Calculated properties

TaTeS (P21/m)
functional: r2SCAN+rVV10
interlayer slip barrier per unit area: 3.51 meV Å⁻²
interlayer sliding barrier (at the harder gap if there are two): 3.51 meV Å⁻²

Hf4ZrMnSb2 (I4/mcm)
functional: r2SCAN meta-GGA
average volume per atom: 20.8 A^3/atom

cubic Mo3Zn3N (Fd-3m)
functional: r2SCAN meta-GGA
average volume per atom: 12.7 A^3/atom

orthorhombic Pd2CuSn (Pmma)
functional: r2SCAN meta-GGA
mass density: 10.66 g/cm^3
decomposition energy (negative if stable): 73 meV per atom
cohesive energy E_c: 4.16 eV/atom
density of states at the Fermi energy: 0.56 per eV per atom
experiment: Pd2CuSn (cabriite, Pmmm): density = 10.7 g/cm³ (calculated from measured cell, X-ray)

tetragonal Pr2CoGa4Si2 (I4/mmm)
functional: r2SCAN meta-GGA
mass density: 6.46 g/cm^3
decomposition energy (negative if stable): 173 meV per atom
density of states at the Fermi energy: 0.26 per eV per atom

CuPS (Pnma)
functional: HSE06 hybrid DFT
average volume per atom: 17.6 A^3/atom

tetragonal Co6Zn2CN (P4/mmm)
functional: r2SCAN meta-GGA
mass density: 8.22 g/cm^3
decomposition energy (negative if stable): 78 meV per atom
cohesive energy E_c: 4.34 eV/atom
density of states at the Fermi energy: 0.51 per eV per atom

InNbO4 (P2/c)
functional: r2SCAN meta-GGA
mass density: 6.22 g/cm^3
decomposition energy (negative if stable): -54 meV per atom
cohesive energy E_c: 5.85 eV/atom